Simulation summary

MgGeP2 (space group I-42d)
functional: r²SCAN
D_calc: 2.99 g/cm³
ΔE vs. competing phases: 5 meV atom⁻¹
energy of cohesion: 3.50 eV per atom
measured: MgGeP2 (sphalerite, F-43m): density 2.92 g/cm³ (298 K, X-ray)

Ag2Y7CaGeSi6As3 (space group R3m)
functional: r²SCAN
D_calc: 5.03 g/cm³
ΔE vs. competing phases: 35 meV atom⁻¹
energy of cohesion: 4.85 eV per atom
DOS(EF): 0.32 per eV per atom

Al2Ti3Si4 (space group Amm2)
functional: r²SCAN
D_calc: 3.89 g/cm³
ΔE vs. competing phases: 21 meV atom⁻¹
energy of cohesion: 4.97 eV per atom
DOS(EF): 0.39 per eV per atom

Ti7MnO16 (space group P-1)
functional: r²SCAN
D_calc: 4.44 g/cm³
ΔE vs. competing phases: 18 meV atom⁻¹
energy of cohesion: 6.54 eV per atom

Ru15IrSi16 (space group Fm-3m)
functional: r²SCAN
D_calc: 9.01 g/cm³
ΔE vs. competing phases: 34 meV atom⁻¹
energy of cohesion: 6.14 eV per atom
DOS(EF): 0.12 per eV per atom

SrBi2O6 (space group P-31m)
functional: r²SCAN+rVV10
D_calc: 7.03 g/cm³
ΔE vs. competing phases: 34 meV atom⁻¹
energy of cohesion: 4.23 eV per atom

CuAu (space group Pmma)
functional: r²SCAN
D_calc: 14.88 g/cm³
ΔE vs. competing phases: -4 meV atom⁻¹
energy of cohesion: 3.71 eV per atom
DOS(EF): 0.30 per eV per atom
measured: CuAu (tetra-auricupride, P4/mmm): density 15.03 g/cm³

Sr4Sc13Hf6In5C8O4 (space group I4/mmm)
functional: r²SCAN
D_calc: 6.13 g/cm³
ΔE vs. competing phases: 107 meV atom⁻¹
energy of cohesion: 5.75 eV per atom
DOS(EF): 0.40 per eV per atom